r2SCAN+rVV10 run on N2H4 on Si(100)-(2×1) with each dimer atom capped by a single F, undissociated, 0.85 molecules/nm² finished: deformation energy of the surface = 0.68 eV, deformation energy of the adsorbate = 0.02 eV, interaction energy of the deformed adsorbate and surface = -1.52 eV, nonlocal dispersion term of the adsorption energy = -0.26 eV, zero-point energy change on adsorption = 0.11 eV, highest harmonic wavenumber of the adsorbate = 3545 cm-1
r2SCAN+rVV10 run on CH4 on hydroxylated monoclinic HfO2(001) with 7.6 bridging OH per nm², undissociated, 0.95 molecules/nm² finished: deformation energy of the surface = 0.00 eV, deformation energy of the adsorbate = 0.00 eV, interaction energy of the deformed adsorbate and surface = -0.24 eV, nonlocal dispersion term of the adsorption energy = -0.13 eV, zero-point energy change on adsorption = 0.03 eV, highest harmonic wavenumber of the adsorbate = 3148 cm-1
r2SCAN+rVV10 run on MeNH2 adsorbed on amorphous SiO2 with 4.1 OH per nm², undissociated, 0.69 molecules/nm² (remark: one small patch, and a learned potential made the glass; the surface is metastable, as it has a lower form) finished: deformation energy of the surface = 0.38 eV, deformation energy of the adsorbate = 0.01 eV, interaction energy of the deformed adsorbate and surface = -1.39 eV, nonlocal dispersion term of the adsorption energy = -0.16 eV
r2SCAN+rVV10 run on N2H4 adsorbed on hydroxylated α-Al2O3(0001) with 15.3 × 10¹⁴ bridging OH per cm², undissociated, 0.73 molecules/nm² finished: deformation energy of the surface = 0.07 eV, deformation energy of the adsorbate = 0.02 eV, interaction energy of the deformed adsorbate and surface = -0.77 eV, nonlocal dispersion term of the adsorption energy = -0.16 eV, zero-point energy change on adsorption = 0.07 eV, highest harmonic wavenumber of the adsorbate = 3546 cm-1